When rhombohedral NiCoMn<sub>5</sub> (R3m) (-2% equibiaxial strain in (0001)) is calculated with DFT (r2SCAN), the strain perpendicular to the (0001) plane is 1.069 %.

We ran DFT (r2SCAN) on hexagonal Nb<sub>2</sub>SrBa<sub>3</sub>O<sub>9</sub> (P6<sub>3</sub>/mmc) (+2% equibiaxial strain in (0001)) and found that its strain perpendicular to the (0001) plane is -1.772 %.

We ran DFT (r2SCAN) on hexagonal Ba<sub>5</sub>As<sub>3</sub> (P6<sub>3</sub>/mcm) (+1.5% equibiaxial strain in (0001)) and found that its strain perpendicular to the (0001) plane is -1.683 %.

When trigonal Cd<sub>3</sub>MgSeTe<sub>3</sub> (P3m1) (-3.6% equibiaxial strain in (0001)) is calculated with hybrid DFT (HSE06), the strain perpendicular to the (0001) plane is 2.924 %.

When hexagonal PbInTi<sub>4</sub>N<sub>2</sub> (P-6m2) (-2.4% equibiaxial strain in (0001)) is calculated with DFT (r2SCAN), the strain perpendicular to the (0001) plane is 2.603 %.

When trigonal Sn<sub>2</sub>Ag<sub>2</sub>Ca<sub>3</sub>As<sub>4</sub> (P-3m1) (+1% equibiaxial strain in (0001)) is calculated with r²SCAN+rVV10, the strain perpendicular to the (0001) plane is -0.693 %.

We ran DFT (r2SCAN) on rhombohedral Sn<sub>5</sub>S<sub>2</sub>SeTe<sub>2</sub> (R-3m) (-0.8% equibiaxial strain in (0001)) and found that its strain perpendicular to the (0001) plane is 0.817 %.

When trigonal In<sub>9</sub>AgNi<sub>5</sub> (P31m) (+1% equibiaxial strain in (0001)) is calculated with DFT (r2SCAN), the strain perpendicular to the (0001) plane is -0.610 %.

When Sn4Ge5Si5 (R3m) (-2% biaxial strain in the (0001) plane) is calculated with DFT (r2SCAN), the strain perpendicular to the (0001) plane is 0.851 %.

When Ti3Cu2In3 (P-62m) (+1.6% biaxial strain in the (0001) plane) is calculated with DFT (PBEsol), the strain perpendicular to the (0001) plane is -1.692 %.

When rhombohedral In<sub>4</sub>Ga<sub>3</sub>As<sub>4</sub>Sb<sub>3</sub> (R3m) (-1% equibiaxial strain in (0001)) is calculated with DFT (r2SCAN), the strain perpendicular to the (0001) plane is 0.484 %.

We ran r²SCAN+D3(BJ) on WNb2S4Se2 (P3m1) (+4.5% biaxial strain in the (0001) plane) and found that its strain perpendicular to the (0001) plane is -1.421 %.

We ran hybrid DFT (HSE06) on rhombohedral YNa<sub>2</sub>KCl<sub>6</sub> (R3) (+3% equibiaxial strain in (0001)) and found that its strain perpendicular to the (0001) plane is -2.733 %.

When trigonal Mo<sub>6</sub>NbTaTi (P312) (+0.75% equibiaxial strain in (0001)) is calculated with DFT (r2SCAN), the strain perpendicular to the (0001) plane is -0.955 %.

We ran r²SCAN+D3(BJ) on NbW3S4Se4 (P-6m2) (-1% biaxial strain in the (0001) plane) and found that its strain perpendicular to the (0001) plane is 0.369 %.

We ran r²SCAN+D3(BJ) on trigonal Sn<sub>2</sub>TaSSe<sub>5</sub> (P3m1) (-1.5% equibiaxial strain in (0001)) and found that its strain perpendicular to the (0001) plane is 0.968 %.